Q: What does r²SCAN give for Mo$_{4}$V$_{5}$Nb$_{2}$ in P-1?
A: The nearest-neighbour bond length d(V–Mo) is 2.57 Å, the minimum V–V interatomic distance is 2.58 Å and the nearest-neighbour bond length d(Nb–Mo) is 2.66 Å.